DFT results

* strontium copper sulfide (SrCu3S4) (Cmmm, No. 65): HSE06 hybrid DFT formation energy per atom -0.58 eV per atom
* hafnium ruthenium carbide (Hf2Ru6C) (Fm-3m, No. 225): SCAN (remark: doubtful: it includes the strain energy of another functional's geometry) formation energy per atom -0.41 eV per atom
* nickel silicide (NiSi) (P63/mmc, No. 194): HSE06 hybrid DFT (remark: doubtful: it includes the strain energy of another functional's geometry) formation energy per atom 0.00 eV per atom; vs lab value: NiSi (Pnma): formation enthalpy = -85.3 kJ/mol (298 K)
* CsNa2SbSeS3 (Cm, No. 8): PET-OMat-S (machine-learned potential) formation energy per atom -0.83 eV per atom
* Ca2PbI6 (C2/m): r²SCAN+rVV10 formation energy per atom -1.75 eV per atom
* AgIn2 (R-3m): r2SCAN meta-GGA formation energy per atom 0.05 eV per atom
* MgHg5S3Se3 (P3m1, No. 156): r²SCAN-L formation energy per atom -0.37 eV per atom
* Ti5Pt3 intermetallic (Im-3m, No. 229): HSE06 hybrid DFT (remark: doubtful: it includes the strain energy of another functional's geometry) formation energy per atom -0.76 eV per atom
* ordered Cd0.25Hg0.75Se0.25Te0.75 (R3m, No. 160): r2SCAN meta-GGA formation energy per atom -0.30 eV per atom
* lutetium gold copper germanide (Lu2AuCuGe2) (P3m1, No. 156): AM05 formation energy per atom -0.72 eV per atom
* ZrRu4Ga3 (P4/mmm): TM formation energy per atom -0.53 eV per atom
* HgSiN2 (I-42d, No. 122): PET-OMAD-S (machine-learned potential) formation energy per atom -0.37 eV per atom
* titanium zinc nitride (Ti2ZnN) (R-3m, No. 166): HSE06 hybrid DFT (remark: doubtful: it includes the strain energy of another functional's geometry) formation energy per atom -1.10 eV per atom
* InAu2AsSe4 (P1, No. 1): r2SCAN meta-GGA formation energy per atom -0.20 eV per atom
* Mg3HgO4 (Imm2): rMS-RPBEl (remark: doubtful: it includes the strain energy of another functional's geometry) formation energy per atom -1.82 eV per atom
* Ge3SSeTe4 (P3m1, No. 156): rVV10 formation energy per atom 0.01 eV per atom
* CsBaCO3F (P-6m2): DFT-LDA (remark: doubtful: it includes the strain energy of another functional's geometry) formation energy per atom -2.68 eV per atom
* BeZn3SeTe2S (Pmm2): HSE06 hybrid DFT formation energy per atom -0.71 eV per atom
* Al3AsSb2 (P63mc, No. 186): vdW-DF3-opt1 (remark: doubtful: it includes the strain energy of another functional's geometry) formation energy per atom -0.25 eV per atom
* yttrium titanium aluminum carbide (YTi2AlC) (P4/mmm, No. 123): SCAN+rVV10 formation energy per atom -0.49 eV per atom
* zirconium hafnium aluminum carbide (ZrHfAlC) (P-3m1, No. 164): DFT-LDA formation energy per atom -0.73 eV per atom
* ordered In0.6Ga0.2Al0.2P (Cm, No. 8): DFT-LDA (remark: doubtful: it includes the strain energy of another functional's geometry) formation energy per atom -0.32 eV per atom
* Mg3N2 (R-3c): TPSS (remark: doubtful: it includes the strain energy of another functional's geometry) formation energy per atom -0.80 eV per atom; vs lab value: Mg3N2 (Ia-3): formation enthalpy = -460.7 kJ/mol (298 K)
* HgTa2O6 (Imm2): HSE06 hybrid DFT formation energy per atom -2.31 eV per atom
* hafnium tin telluride (HfSnTe4) (C2/m, No. 12): rev-vdW-DF2 formation energy per atom -0.53 eV per atom
* ordered Mg0.25Zn0.75GeAs2 (P1, No. 1): vdW-DF3-opt2 (remark: doubtful: it includes the strain energy of another functional's geometry) formation energy per atom -0.14 eV per atom
* orthorhombic Cu2CdGeS4: r2SCAN meta-GGA formation energy per atom -0.54 eV per atom
* molybdenum tungsten hydride (Mo5WH6) (P-62m, No. 189): MACE-MPA-0 (machine-learned potential) formation energy per atom -0.02 eV per atom
* AgZnVSO3 (P1, No. 1): BLYP (remark: doubtful: it includes the strain energy of another functional's geometry) formation energy per atom -1.51 eV per atom
* rubidium cadmium phosphide (RbCdP) (P63/mmc, No. 194): PET-OMat-S (machine-learned potential) formation energy per atom -0.33 eV per atom
* ZnAu2Al intermetallic (P4/mmm, No. 123): r2SCAN meta-GGA formation energy per atom -0.25 eV per atom
* Zr3PtAl3Ge2 (P-62m): DFT (PBEsol) formation energy per atom -0.80 eV per atom